Ba2Co(PO4)2 (P2_1/c) by HSE06 => computed direct gap Eg^dir 4.89 eV
Ca6Bi3As (P21/c) by HSE06 => computed direct gap Eg^dir 1.02 eV, computed electronic band gap Eg with SOC included 0.71 eV, computed lowest direct bandgap including spin-orbit interaction 0.71 eV